Computed values

compound; system; functional; remark; result
Cd substituting for Al at the Σ9 (221)[1-10] symmetric tilt grain boundary in fcc Al; one Cd atom per 0.48 nm² of boundary, pulled along its normal at 0 K with the lateral lattice held, 80-site bicrystal 5.6 Å across at its narrowest with boundaries 14 Å apart, strain counted from the clean bicrystal's length; r2SCAN meta-GGA; not fully relaxed; "largest void radius at 21% strain (measured to the nearest nucleus) 3.2 angstrom; maximum transverse slip between neighbouring atoms at 21% strain 1.3 angstrom"
fcc Cu Σ5(210)[001] symmetric tilt grain boundary with substitutional S; one S atom per 0.14 nm² of boundary, pulled along its normal at 0 K with the lateral lattice held, 30-site bicrystal 3.6 Å across at its narrowest with boundaries 12 Å apart, strain counted from the clean bicrystal's length; r2SCAN meta-GGA; not fully relaxed; "largest void radius at 24% strain (measured to the nearest nucleus) 2.9 angstrom; maximum transverse slip between neighbouring atoms at 24% strain 2.9 angstrom"